Simulation summary

| compound | symmetry | functional | result |
|---|---|---|---|
| Ba$_2$InReO$_6$ | Fm-3m | r2SCAN | site-resolved magnetic moment (Re) 0.94 μ_B; site-resolved magnetic moment (O) 0.05 μ_B |
| CoIr3 | Pm-3m | r2SCAN | bare conduction-electron plasma energy E$_p$ 5.56 eV; −ε′/ε″ (633 nm) 0.71; absorptance averaged over the solar spectrum in the opaque limit 22 %; visible transmittance T$_{vis}$ at a film thickness of 10 nm 10 %; mean imaginary part of the interband dielectric function from 800 to 2500 nm 107 |
| Sc$_3$Rh$_2$Ga | P4/mmm | r2SCAN | nearest-neighbour Sc–Rh distance 2.77 angstrom; nearest-neighbour Sc–Ga distance 2.88 angstrom |
| Gd$_3$Zn$_{11}$ | Immm | r2SCAN | optical absorption per unit volume of a small spherical particle in water between 400 and 700 nm 16 μm²/μm³; optical absorption per unit volume of a small spherical particle in water between 700 and 1350 nm 4.5 μm²/μm³ |
| Zn$_3$GaAl$_{12}$ | P4/mmm | r2SCAN | 450 nm reflectance 89 %; 550 nm reflectance 88 %; 633 nm reflectance 84 %; 650 nm reflectance 83 % |
| ZrCoRuSi$_2$ | I-4m2 | r2SCAN | L* value 74; a* (CIELAB colour) 1; color parameter b* 3; colour coordinate C* (CIELAB) 4 |
| Ba$_3$MnTa$_4$O$_{15}$ | P4/mbm | r²SCAN+U | theoretical direct gap E$_g$^dir 1.10 eV; theoretical band gap with SOC 1.09 eV |
| Pd$_6$ZnAl | P4/mmm | r2SCAN | imaginary part of the dielectric constant due to interband transitions at 0.5 eV 60; imaginary part of the dielectric constant due to interband transitions at 0.75 eV 44; imaginary part of the dielectric constant due to interband transitions at 1 eV 31; imaginary part of the dielectric constant due to interband transitions at 1.25 eV 20; imaginary part of the dielectric constant due to interband transitions at 1.5 eV 19; imaginary part of the dielectric constant due to interband transitions at 2 eV 29 |